DFT results

[r²SCAN-D4//ωB97X-D3(BJ)] the reactant complex of the gas-phase protolysis Ga(CH3)3 + H2O2 → Ga(CH3)2(OOH) + CH4, singlet (remark: not checked against measurements): ΔH(298 K) relative to separated reactants = -45.6 kJ/mol
[PW6B95-D3(BJ)//ωB97X-D3(BJ)] prereaction complex for gas-phase formation of RhH(OH)Cl(PF3)2 from RhCl(PF3)2 and H2O by oxidative addition (OA), spin-zero state (remark: not checked against measurements): ΔH(298 K) relative to separated reactants = -96.6 kJ/mol
[PW6B95-D3(BJ)//ωB97X-D3(BJ)] reactant complex of the gas-phase reaction CoCp(CO) + Si(NH2)(OSiH3)3 → CoH(NHSi(OSiH3)3)Cp(CO), triplet; second reactant: a molecular model of an amino group on oxide; surface modeled: silicon oxynitride (remark: not checked against measurements): ΔH(298 K) relative to separated reactants = -57.1 kJ/mol
[PBE0-D3(BJ)//ωB97X-D3(BJ)] reactant complex of the gas-phase ligand exchange SiH3N(CH3)2 + Al(C2H5)3 → SiH3CH2CH3 + Al(N(CH3)2)(C2H5)2, spin-zero state (remark: not checked against measurements): ΔH(298 K) relative to separated reactants = -90.8 kJ/mol
[ωB97M-V//ωB97X-D3(BJ)] prereaction complex for the insertion ZrCl4(g) + SiCl2(g) → Zr(SiCl3)Cl3(g), spin-zero state (remark: not checked against measurements): ΔH(298 K) relative to separated reactants = -68.4 kJ/mol
[PBE0-D3(BJ)//ωB97X-D3(BJ)] intermediate in the gas-phase ligand metathesis TiF4 + Al(C2H5)3 → Ti(C2H5)F3 + Al(C2H5)2F, spin singlet, original and newly formed bonds coexisting (remark: not checked against measurements): ΔH(298 K) relative to separated reactants = -67.5 kJ/mol
[PW6B95-D3(BJ)//ωB97X-D3(BJ)] prereaction complex for gas-phase formation of NiH(CH3O)(CO)3 from Ni(CO)3 and CH3OH by oxidative addition (OA), spin-zero state (remark: not checked against measurements): ΔH(298 K) relative to separated reactants = -19.4 kJ/mol
[PW6B95-D3(BJ)//ωB97X-D3(BJ)] reactant complex of the gas-phase abstraction Ru(C2H5)Cp(CO)2 + NH2 → Ru(CH3CH)Cp(CO)2 + NH3, multiplicity: doublet (remark: not checked against measurements): ΔH(298 K) relative to separated reactants = -10.1 kJ/mol